DFT results

1. intermetallic CrCo2Sn (space group Fm-3m, #225), constrained to the CrRh2Sn lattice: r2SCAN density of states within about 0.2 eV of the Fermi level 0.964 states/eV per atom, mean Fermi velocity 2.156 10⁵ m/s, spin polarisation near the Fermi level -8.67 %, largest spin moment on one atom 3.026 μB
2. HfZrS3Te (space group P3m1, #156): r2SCAN density of states within about 0.2 eV of the Fermi level 0.188 states/eV per atom
3. strontium nickel phosphide Sr4Ni3P (space group Pmm2, #25): HSE06 density of states within about 0.2 eV of the Fermi level 0.386 states/eV per atom
4. Ta2WGe2 (space group P4/mbm), +3% biaxial strain in the (001) plane: mBEEF density of states within about 0.2 eV of the Fermi level 0.591 states/eV per atom